First-principles data

TPSS gives Al<sub>8</sub>Mn<sub>4</sub>Zr in I4/mmm a density of states within about 0.4 eV of the Fermi level of 0.607 states/eV per atom.

r2SCAN gives the In<sub>2</sub>Ni (101) surface in I4/mcm (t<sub>film</sub> = 10.5 Å) (remark: doubtful: it includes the strain energy of another functional's geometry) a surface energy of 0.80 J/m2.